YMnCoSi2 in #129
functional: r²SCAN
shear modulus: 91 GPa
Young's modulus E: 218 GPa

CaMn2O4 in Pbcm
functional: r2SCAN+U
shear modulus: 79 GPa
Young's modulus E: 196 GPa

LaW4O12 in #229
functional: r²SCAN
shear modulus: 129.4 GPa
Young's modulus E: 330 GPa

MgFe2Ir4Al in #99
functional: r²SCAN
shear modulus: 118 GPa
Young's modulus E: 300 GPa